NH$_2$/NH-terminated amorphous Si$_3$N$_4$ (4.3 NH$_2$/nm², 4.3 NH/nm²), reaction [C2H2O2]H* + RuO4 → [C2H2O2]ORuO2(OH)* at a full inhibitor layer of acetic acid (bound by AcOH + NH2* → C2H3O2* + NH3; 4.3 per nm²), less one molecule per cell,, 1.16 nm² surface unit cell, gas-phase pressure of 10 Pa / transition-state theory on rev-vdW-DF2//r2SCAN+rVV10 (remark: not checked against measurements; its edge-sharing tetrahedra may be unusually reactive; one patch of a glass that a learned potential made; the slab has a lower form; with estimated vibrations) / lg(r$_{net}$ / s⁻¹) per site, competing pathways excluded, T = 150 °C: -8.3 / lg(r$_{net}$ / s⁻¹) per site, competing pathways excluded, T = 250 °C: -6.9 / lg(r$_{net}$ / s⁻¹) per site, competing pathways excluded, T = 350 °C: -7.4
clean W(110) surface, reaction PhCOOH → C7H5O2* + H* (by C-H scission; PhCOOH = benzoic acid), 1.13 nm² surface unit cell, gas-phase pressure of 10 Pa / transition-state theory on optB88-vdW//r2SCAN+rVV10 (remark: r2SCAN+rVV10 missed its lab check on sticking probabilities; assumes that the H is carried off; with estimated vibrations) / lg(r$_{net}$ / s⁻¹) per site, competing pathways excluded, T = 150 °C: 3.2 / lg(r$_{net}$ / s⁻¹) per site, competing pathways excluded, T = 250 °C: 4.3 / lg(r$_{net}$ / s⁻¹) per site, competing pathways excluded, T = 350 °C: 4.3 / lg(r$_{net}$ / s⁻¹) per site, competing pathways excluded, T = 450 °C: 4.2
methylated a-SiO$_2$ representing SiOCH, with surface densities of 2.8 nm⁻² for Si-CH$_3$ and 1.4 nm⁻² for OH, reaction O-H* + Ru(tmm)(CO)3 → O-Ru(CO)3(tmm·H)* (Ru(tmm)(CO)3 = tricarbonyl(trimethylenemethane)ruthenium) at a full inhibitor layer of butyltrihydroxysilane (bound by Si(nBu)(OH)3 → SiC4H11O3* + H*; 2.8 per nm²), less one molecule per cell,, 1.45 nm² surface unit cell, gas-phase pressure of 10 Pa / transition-state theory on HSE06-D3(BJ)//r2SCAN+rVV10 (remark: not checked against measurements; a higher saddle may lie on the way; a surface atom is drawn up, over an unknown barrier; an unconfirmed saddle; one patch of a glass that a learned potential made; the product can fall back, so it assumes a further step that takes 1 s; the slab may have a lower form; with estimated vibrations) / lg(r$_{net}$ / s⁻¹) per site, competing pathways excluded, T = 150 °C: -14.5 / lg(r$_{net}$ / s⁻¹) per site, competing pathways excluded, T = 250 °C: -13.3 / lg(r$_{net}$ / s⁻¹) per site, competing pathways excluded, T = 350 °C: -13.4
amorphous HfO$_2$ with 6.7 OH/nm², reaction MoCl5 → MoCl4* + Cl* at a full inhibitor layer of ethanol (bound by EtOH + OH* → C2H5O* + H2O; 5.9 per nm²), less one molecule per cell,, 1.19 nm² surface unit cell, gas-phase pressure of 10 Pa / transition-state theory on optB88-vdW//r2SCAN+rVV10 (remark: not checked against measurements; in the adsorbed product the ligand only bridges to the surface; its electronic state is in doubt; one patch of a glass that a learned potential made; other bonds change too; the product can fall back, so it assumes a further step that takes 1 s; with estimated vibrations) / lg(r$_{net}$ / s⁻¹) per site, competing pathways excluded, T = 250 °C: -11.3 / lg(r$_{net}$ / s⁻¹) per site, competing pathways excluded, T = 400 °C: -9.8 / lg(r$_{net}$ / s⁻¹) per site, competing pathways excluded, T = 550 °C: -10.4
amorphous Al2O3 with 7.2 OH per nm², carrying the product of O-H* + Ru(EtCp)2 → O-Ru(EtCp)* + EtCpH, reaction Ru(EtCp)* + H2 → RuH(EtCp)* + H* (with that H on an atom that held the fragment), 1.11 nm² cell, gas at 10 Pa / transition-state theory on r2SCAN+rVV10 (remark: not checked against measurements; one patch of a glass that a learned potential made; the adsorbed molecule has a nearly broken bond; the product can fall back, so it assumes a further step that takes 1 s; the slab has a lower form) / lg(r$_{net}$ / s⁻¹) per site, competing pathways excluded, T = 150 °C: -13.6 / lg(r$_{net}$ / s⁻¹) per site, competing pathways excluded, T = 250 °C: -13.0 / lg(r$_{net}$ / s⁻¹) per site, competing pathways excluded, T = 350 °C: -12.6 / lg(r$_{net}$ / s⁻¹) per site, competing pathways excluded, T = 450 °C: -12.4
clean Ru(0001) surface, reaction [C6H13S]* + Hf(NMe2)4 → NMe2* + [C6H13S]Hf(NMe2)3 (Hf(NMe2)4 = tetrakis(dimethylamido)hafnium) at a full inhibitor layer of hexanethiol (bound by HexSH → C6H13S* + ½ H2; 5.7 per nm²), less one molecule per cell,, 1.57 nm² surface unit cell, gas-phase pressure of 10 Pa / transition-state theory on optB88-vdW//r2SCAN+rVV10 (remark: not checked against measurements; from a constrained structure, not a true saddle; the final products' energy is unknown; with estimated vibrations) / lg(r$_{net}$ / s⁻¹) per site, competing pathways excluded, T = 150 °C: -55.7 / lg(r$_{net}$ / s⁻¹) per site, competing pathways excluded, T = 250 °C: -46.4 / lg(r$_{net}$ / s⁻¹) per site, competing pathways excluded, T = 350 °C: -40.0
clean Cu(111) surface, reaction [C4H9S]* + AlMe2(OiPr) → Me* + [C4H9S]AlMe(OiPr) (AlMe2(OiPr) = isopropoxodimethylaluminium) at a full inhibitor layer of butanethiol (bound by BuSH → C4H9S* + ½ H2; 6.1 per nm²), 1.48 nm² surface unit cell, gas-phase pressure of 10 Pa / transition-state theory on optB88-vdW//r2SCAN+rVV10 (remark: not checked against measurements; from a constrained structure, not a true saddle; the final products' energy is unknown; with estimated vibrations) / lg(r$_{net}$ / s⁻¹) per site, competing pathways excluded, T = 150 °C: -40.3 / lg(r$_{net}$ / s⁻¹) per site, competing pathways excluded, T = 250 °C: -32.9 / lg(r$_{net}$ / s⁻¹) per site, competing pathways excluded, T = 350 °C: -27.9
pristine (100) surface of TiN, reaction Mo(PhEt)2 → C16H19Mo* + H* (by C-H scission, with the H going to the surface's N; Mo(PhEt)2 = bis(ethylbenzene)molybdenum), 1.16 nm² surface unit cell, gas-phase pressure of 10 Pa / transition-state theory on optB88-vdW//r2SCAN+rVV10 (remark: r2SCAN+rVV10 missed its lab check on sticking probabilities; a structure isn't fully relaxed; crowded by its periodic images; the product can fall back, so it assumes a further step that takes 1 s; with estimated vibrations) / lg(r$_{net}$ / s⁻¹) per site, competing pathways excluded, T = 150 °C: -10.6 / lg(r$_{net}$ / s⁻¹) per site, competing pathways excluded, T = 250 °C: -10.6 / lg(r$_{net}$ / s⁻¹) per site, competing pathways excluded, T = 350 °C: -11.2 / lg(r$_{net}$ / s⁻¹) per site, competing pathways excluded, T = 450 °C: -11.6